First-principles data

According to DFT (r2SCAN), SbGa4AlN6 in P3m1 (remark: doubtful) has a density of states within about 0.4 eV of the Fermi level of 0.206 states/eV per atom.